At the PET-OMat-S (machine-learned potential) level, TiCo6Ge6 in P6/mmm (-0.75% uniaxial deformation along [0001]) shows an energy relative to the unstrained cell of 0.821 meV/atom and a uniaxial stress, positive in tension of -2.697 GPa.
At the HISS level, PbGe3SSe3 in Cm (ε = -2.25% along [010], all other strain components zero) shows a calculated smallest direct gap of 1.039 eV, an energy relative to the unstrained cell of 3.731 meV/atom and a uniaxial stress, positive in tension of -2.183 GPa.
According to HSE06 hybrid DFT, C13H11Br2N2Sb in Cm (+0.8% biaxial strain in the (001) plane) has a mean electron mass of 3.09 m_e.
At the r2SCAN-L level, PbH3Br in Cmc21 (at 2.5 GPa) shows a calculated smallest direct gap of 3.222 eV.